## AuInSTe (space group R3m, No. 160)
PBEsol results
remark: without LO-TO splitting
highest optical phonon frequency at Γ: 200 cm-1